At the Boltzmann equation in r2SCAN level, zirconium(IV) silicate (I4_1/amd) shows an off-diagonal share of the lattice thermal conductivity at 300 K from r2SCAN Boltzmann transport of 1.67 %, a κ_L,max/κ_L,min at 300 K (r2SCAN, BTE) of 1.19, a smallest principal value of the lattice thermal conductivity tensor at 300 K from the Boltzmann transport equation with r²SCAN of 20.21 W m⁻¹ K⁻¹, a r2SCAN Boltzmann-equation mean phonon linewidth relative to frequency at 300 K of 0.89 %, an isotropic average of the lattice thermal conductivity tensor at 300 K (Boltzmann transport, r2SCAN meta-GGA) of 21.50 W m⁻¹ K⁻¹ and a direction-averaged κ_L (r2SCAN, 300 K, 20 nm grains) of 7.41 W m⁻¹ K⁻¹. Measurements on it find a thermal conductivity of 0.05 W/(cm K) (zircon, ceramic).
According to r2SCAN, the (001) surface of Ra3Al3N5 (C2/c) (remark: may be polar) has a specific surface energy of 0.9 J m⁻².